DFT results

crystal; symmetry; system; theory; result
Cr3CAs; Cmcm; double counting: fixed, bands: pbesol, kelvin: 600; PBEsol+DMFT at 600 K with a fixed double counting, paramagnetic; "energy gap from paramagnetic DMFT 0.0 eV; maximum persistent local magnetic moment along one axis in the paramagnetic state (DMFT) 1.54 μB; largest unscreened (instantaneous) local moment along one axis within DMFT 2.41 μB"
MnFe2B; Pnma; (301) surface; PBEsol; surface formation energy 3.23 J m⁻²
As2Cu4P2Ti; R-3m, #166; -; r2SCAN+rVV10; "density ρ 6.26 g/cm^3; formation energy ΔE_cp relative to the most competing phases 118 meV atom⁻¹; cohesive energy of the solid 4.07 eV per atom; N(E_F) 0.53 per eV per atom"
HfO6Tc2; C2/m, #12; -; HSE06; calculated band gap 2.72 eV